{"compound": "In2 Ni12 Ta1 V1", "space_group": "I4/mmm", "method": "PET-OMat-S (machine-learned potential)", "bulk modulus [GPa]": 180}
{"compound": "ThCr2Si2-type BaPd₂As₂", "method": "GGA-PBEsol", "remark": "without LO-TO splitting", "top optical phonon [cm⁻¹]": 181}
{"compound": "ordered ZrAuAl₀.₂₅Ga₀.₇₅", "space_group": "P4̄3m", "system": "uniaxial strain ∥ [001]: +2%", "method": "HSE06", "onset of strong absorption (10 per μm) [eV]": 1.295, "reflectance at 589 nm [%]": 46.52, "refractive index at 589 nm": 4.942, "extinction coefficient at 589 nm": 1.288, "refractive index at 193 nm": 1.508, "extinction coefficient at 193 nm": 2.100}
{"compound": "ordered Sr₃Si₀.₇₅Ge₀.₂₅O", "space_group": "Pm", "system": "uniaxial strain ∥ [001]: -1.5%", "method": "HSE06", "calculated smallest direct gap [eV]": 0.768}